Simulation summary

[B3LYP-D4/C-PCM with no outer waters] aqueous [Sn(NH3)(OH)(H2O)2]⁺, distorted seesaw, singlet: Sn–N(NH3) distance = 2.309 Å, length of the Sn–O(H) bond = 2.079 Å, Sn–OH2 bond length = 2.558 Å